LAK on r²SCAN geometries gives a Zn atom (bonded to 5 O at 1.92 to 2.38 Å) in amorphous InGaZnO_x (In/Ga/Zn molar ratio 1/1/4) (pristine, quenched model 2) (remark: such values missed their lab check; a learned potential made the glass) a ⁶⁷Zn quadrupole coupling constant (C_Q) of -16.2 MHz.
r²SCAN+rVV10 gives the etch step (*O)3Ti(OH) + HCl(g) → (*O)3TiCl + H2O(g) (HCl replacing OH; Ti in place of the reacting Si atom) on α-cristobalite SiO2(101) with 4.9 single silanols per nm² (1.63 nm² cell) a zero-point vibrational energy (ZPVE) correction to the pre-reaction adsorption energy of 0.06 eV and a ZPE contribution to the overall reaction energy (reactants and products both separated) of 0.06 eV.
HSE06+rVV10 on r²SCAN+rVV10 geometries gives single Li atom on free-standing monolayer 1H-MoTe₂ with one Te of the top layer substituted by O (remark: the same calculation in r2SCAN+rVV10 missed its lab check) a binding energy at the global-minimum site with respect to the free atom, positive if bound of 2.56 eV, an energy at the penetration transition state, referenced to the free atom of 0.15 eV, a relative energy of the deepest site (zero: adatom on pristine sheet) of -0.96 eV and an energy difference between the penetration transition state and an adatom on the pristine sheet, positive if the transition state is higher of 1.75 eV.
RPBE-D3//r²SCAN+rVV10 predicts that SiMe2(NMe2)2 adsorbed on fluorinated monoclinic HfO2(001), with 7.6 bridging F per nm² (adsorbed without dissociation, 0.95/nm²) (remark: not checked against measurements; one of several forms of this termination; the surface is metastable, as it has a lower form) has an adsorption energy (negative if bound) of -1.06 eV.
RPA@PBEsol on r²SCAN+rVV10 geometries gives a single layer of SnS-type SnSe (uniform polarization reversal at fixed lattice) (remark: not checked against measurements; not at this method's own saddle) a polarization switching barrier of 64.61 meV per 4-atom cell.
CCSD(T)//PBE0-D3(BJ) gives the gas-phase reaction SiF3(NEt2) → SiHF3 + EtN=CHMe (remark: not checked against measurements) a reaction enthalpy ΔHr at T = 298 K of 145.3 kJ mol⁻¹.
r²SCAN+rVV10 on rev-vdW-DF2 geometries gives an ordered monolayer of the thiol C11H24S (R-SH → RS* + ½ H2, R = undecyl) on clean W(110) single-crystal surface (4.04 molecules/nm², 2 per cell) (remark: this kind of calculation missed its lab check; such changes were mostly too negative) a work function change upon coating of -2.14 eV.
RPBE//rev-vdW-DF2 predicts that the reaction CH3NH* → CH3* + NH* on Si/Ti-terminated Ti5Si3(0001) (remark: not checked against measurements; its magnetic state may differ from rev-vdW-DF2's; the program warned about an electronic state) has a reaction energy at infinite separation of the adsorbed species of -1.76 eV.
rev-vdW-DF2//r²SCAN+rVV10 gives the etch step F2(g) → F (on a further H) + F (on a further N), with the surface's N-H parted, which frees HF (the first reaction of F2 near the Si-N back bond of (*N)SiF3; once the site has reacted with 2 HF) on amorphous Si3N4 with 4.3 F and 4.3 NH per nm² (at a site with one Si that starts bonded to F at 1.57, F at 1.58, F at 1.58 and N at 1.67 Å, 1.16 nm² cell) (remark: not checked against measurements; one patch of a glass that a learned potential made; one site of one small amorphous model; the surface is metastable, as it has a lower form) a reactant adsorption energy (negative if bound) of -0.09 eV.
PBEsol ΔSCF on r²SCAN+rVV10 geometries predicts that a surface Al atom (bonded to F and 3 O, and to C of the adsorbate; 1.4 Å below the adsorbate-free surface's top heavy atom) beside intact adsorbed AlEt3 on a-Al₂O₃ with F coverage of 7.2 nm⁻² (at a coverage of 0.90/nm²) (remark: its lab check passed, but had no case like this; one small patch, and a learned potential made the glass; the surface is metastable, as it has a lower form; partly dissociated, with a bond stretched by over 18%; a bond of the surface opens) has a XPS chemical shift of Al 2p3/2 from the substrate component of -0.34 eV.
transition-state theory on rev-vdW-DF2//r²SCAN+rVV10 predicts that the reaction Ru(EtCp)2 → C14H17Ru* + H* (by C-H scission; Ru(EtCp)2 = bis(ethylcyclopentadienyl)ruthenium) at a full inhibitor layer of butanethiol (bound by BuSH → C4H9S* + ½ H2; 6.1 per nm²) on clean (0001) facet of Co (A = 1.47 nm², P = 10 Pa) (remark: not checked against measurements; a surface atom is drawn up, over an unknown barrier; from a constrained structure, not a true saddle; the final products' energy is unknown; with estimated vibrations) has a log10 of the net rate per site in s⁻¹ at 150 °C, ignoring competing reactions of -57.1, a log10 of the net rate per site in s⁻¹ at 250 °C, ignoring competing reactions of -46.4 and a log10 of the net rate per site in s⁻¹ at 350 °C, ignoring competing reactions of -39.2.
rev-vdW-DF2 gives the reaction Mo(N(CH3)2)3* → Mo(N(CH3)2)2* + N(CH3)2* on Si-terminated tetragonal MoSi2(112) (remark: the surface itself rearranges; the barrier may be too low, as DFT didn't follow the whole path) a dTS(Mo-N), breaking bond of 3.88 angstrom, a modulus of the imaginary harmonic frequency of the transition structure on a rigid slab of 44 cm^-1, a net Bader charge of the adsorbate at the transition state of -1.70 e and a ZPE correction to Ea,fwd of -0.06 eV.
r²SCAN with semicore states predicts that an O atom (bonded to 3 In and 1 Zn at 2.00 to 2.45 Å) in amorphous InGaZnO_x (In/Ga/Zn molar ratio 3/1/1) (pristine, quenched model 1) (remark: such values missed their lab check; a learned potential made the glass) has a NQCC C_Q for ¹⁷O of 2.38 MHz.
PBE0-D3(BJ)//ωB97X-D3(BJ) predicts that the gas-phase dissociative ionization e⁻ + Ir(C5Me5)(cod) → Ir(C5Me5)⁺ + cod + 2 e⁻ (cod: 1,5-cyclooctadiene) (remark: not checked against measurements) has a thermodynamic threshold (T = 0 K) of 10.92 eV.
RPBE gives an atomic vacancy on the (101̄1)-oriented surface of HCP ruthenium (in a larger cell of 144 sites, ideal cut, lowest-energy termination) (remark: not checked against measurements) an energy of formation, E_f, measured from the bulk of 1.07 eV.
DFT (PBEsol) predicts that Gd,Ti-codoped polar orthorhombic (Pca2_1) ZrO₂ with Gd on 12.5% and Ti on 6.25% of the cation sites and compensating vacancies on 3.12% of the O sites (no applied stress, one SQS realization with cell contents Zr₂₆Gd₄Ti₂O₆₂) (remark: not checked against measurements; the polar phase is strongly distorted) has an ε∞ (mean) of 5.44.
r²SCAN-D4//ωB97X-D3(BJ) predicts that the gas-phase dissociative electron attachment e⁻ + AsH2(OSiMe3) → AsH2 + OSiMe3⁻ (remark: not checked against measurements) has a thermodynamic threshold (T = 0 K) of 0.43 eV.
PBEsol + Boltzmann transport predicts that fcc Ca has a phonon contribution to the electrical resistivity at 295 K of 9.96 μΩ-cm, a phonon contribution to the electrical resistivity at 373 K of 12.5 μΩ-cm and a phonon contribution to the electrical resistivity at 673 K of 19.7 μΩ-cm.
LAK gives interstitial O in a heterostructure of monoclinic HfO₂(010) between Mo(110) electrodes (separation of 1.5 Å from the electrode's top atomic plane facing interface 1, areal concentration 9.4×10¹³ cm⁻²) (remark: one site in one model; only its sign was checked against measurements) an electron injection barrier shift (positive = EWF increase) of 0.05 eV.
transition-state theory on r²SCAN+rVV10 (no better than guessing on published processes) predicts that the initial uptake of bis(cyclopentadienyl)dimethylhafnium after the inhibitor trimethoxy(propyl)silane (100 Pa; a layer with a one-molecule gap in each cell wherever it stays) on clean Cu(111) vs. amorphous SiO₂ with 4.1 OH/nm² (P_prec = 10 Pa) (remark: this method missed its lab check on sticking probabilities; first steps on ideal surfaces, not a film's selectivity; one patch of a glass that a learned potential made; the limits are for a further step that takes 1 s or no time; the slab has a lower form; this approach missed its lab check on selectivity; uptake on Cu(111) may be too high) has a lower estimate of log10 of the relative uptake rate, Cu(111) vs. SiO₂, at T = 150 °C of -7.4, a lower estimate of log10 of the relative uptake rate, Cu(111) vs. SiO₂, at T = 250 °C of -8.4, a lower estimate of log10 of the relative uptake rate, Cu(111) vs. SiO₂, at T = 350 °C of -7.6, an upper end of the range of log10(rate on Cu(111) / rate on SiO₂) for uptake at 150 °C of -2.7, an upper end of the range of log10(rate on Cu(111) / rate on SiO₂) for uptake at 250 °C of -3.2 and an upper end of the range of log10(rate on Cu(111) / rate on SiO₂) for uptake at 350 °C of -3.3.
DLPNO-CCSD(T)/CBS//B3LYP-D4 plus ωB97M-V/SMD solvation predicts that the process HF + SiF₂(OH)(OSiF₃) → SiF₄ + SiF₂(OH)₂ in the aqueous phase (1 M undissociated species in pure water, implicit solvent only) (remark: checked against only a few measurements; the continuum hydrates HF too weakly) has a ΔG of reaction (25 °C) of -21.7 kJ mol⁻¹.
r2SCAN meta-GGA predicts that an O atom (neighbours Zn at 1.95 Å (which has 4 O), Zn at 2.03 Å (5 O), In at 2.11 Å (4 O), In at 2.23 Å (6 O); 3.04 Å from the defect) at an O vacancy (charge +1; the missing O was bonded to 2 In and 2 Zn; nearest metals In at 2.0 Å, Zn at 2.3 Å, Zn at 2.5 Å, In at 2.7 Å and Zn at 3.2 Å) in amorphous oxide of In and Zn in the atomic ratio 1:2 (remark: not checked against measurements; a learned potential made the glass; it may ionize in a larger cell; this form is never the stable one in HSE06) has an A_iso(¹⁷O) of -49.4 MHz, a ¹⁷O hyperfine principal value (smallest in magnitude) of -38.5 MHz, an oxygen-17 principal hyperfine parameter A of intermediate magnitude of -39.0 MHz and a ¹⁷O hyperfine tensor eigenvalue of greatest magnitude of -70.7 MHz.
DD-RSH-CAM predicts that a Si substitutional on N in ordered Sc₀.₁₂₅Al₀.₈₇₅N (Cm, #8) (ordered compound, not a random alloy, Wyckoff site 2a, 4 × Al at d_avg = 1.94 Å) (remark: this method missed its lab check on levels) has a free-to-bound emission linewidth at 300 K (hole capture in charge state -1) of 0.54 eV.
PBE0-D3(BJ)/SMD//B3LYP-D4 gives the aqueous oxidation of the Si-Si bond of SiH2(OH)-Si(SiH3)2GeH3 (a cluster model of SiGe) by peracetic acid (3 further explicit waters, etchant at 1 mol/L, an alternative to the lowest path found, one-step oxidation) (remark: this method missed its lab check) a free energy of activation ΔG_act (25 °C, max. rise from reactants or any prior minimum) of 81.8 kJ mol⁻¹.
B2GP-PLYP-D3(BJ)//ωB97X-D3(BJ) predicts that gaseous CoMe2 (name: dimethylcobalt) (remark: not checked against measurements; not a one-electron transition, so may not be a spectrum's first strong band) has a vertical ionisation energy (VIE) of 8.65 eV.
RPBE on rescaled PBEsol geometries gives the (3 1̄ 1) free surface of NiAl intermetallic (Pm3̄m, #221) (unreconstructed, vicinal to Al-ended (100), lowest-energy edge termination in PBEsol at midway chemical potentials, whose least coordinated atom is Al with 7 neighbours, with 1 fewer Al atom per period than the crystal and its terraces would have) (remark: not checked against measurements) an E_surf (chemical potentials midway between the pure elements' limits) of 1.82 J m-2.
r2SCAN meta-GGA gives an O atom (bonded to 2 In, 1 Ga and 1 Zn at 1.90 to 2.23 Å) in amorphous InGaZnO4 (cooled at 3 K/ps) (defect-free, quenched sample 3) (remark: such values missed their lab check; a learned potential made the glass) a NQCC C_Q for ¹⁷O of -2.85 MHz and an electric field gradient asymmetry parameter of 0.78.
a collision-limit estimate on r²SCAN-D4//PBE0-D3(BJ) gives the gas-phase reaction GaCl3(OH2) → GaCl3 + H2O (remark: not checked against measurements) a log₁₀ of the upper-bound high-pressure-limit rate coefficient in s⁻¹ at 200 °C of 7.5, a log₁₀ of the upper-bound high-pressure-limit rate coefficient in s⁻¹ at 300 °C of 9.1 and a log₁₀ of the upper-bound high-pressure-limit rate coefficient in s⁻¹ at 400 °C of 10.1.
ωB97M(2)//PBE0-D3(BJ) gives the gas-phase reaction MgCp(NMe2) → MgCp + NMe2 (remark: not checked against measurements) a BDE at 298 K of 274.9 kJ mol⁻¹.
unimolecular rate theory on ωB97M-V//PBE0-D3(BJ) gives gaseous cyclo[CH(CH2CH3)CH2CH2CH2CH2CH2] (10 Pa diluted in 100 Pa N₂) (remark: this method missed its lab check on main-group rates; faster routes may be missing) a lg(k_upper / s⁻¹) at 100 °C, one-step unimolecular decomposition, sum over channels of -30.3, a lg(k_upper / s⁻¹) at 200 °C, one-step unimolecular decomposition, sum over channels of -19.6, a lg(k_upper / s⁻¹) at 300 °C, one-step unimolecular decomposition, sum over channels of -12.5, a lg(k_upper / s⁻¹) at 400 °C, one-step unimolecular decomposition, sum over channels of -7.6 and a temperature for an upper-limit total one-step unimolecular decomposition rate of 0.01 s⁻¹ of 565 °C.
rev-vdW-DF2 on r²SCAN+rVV10 geometries predicts that single Rh adatom on suspended graphene with a 555-777 divacancy (3 pentagons, 3 heptagons) (remark: not checked against measurements) has a penetration barrier through the sheet from the landing site of 3.31 eV.
RPBE//rev-vdW-DF2 predicts that the fragmentation of cyclo[CH(SiCl)CHCHCHCH] into cyclopentadienyl and SiCl (all species adsorbed) on the (021) plane of C49-TiSi₂ (Si termination, axes ordered a < c < b) has an activation energy (Ea) relative to the adsorbed reactant state of 0.61 eV.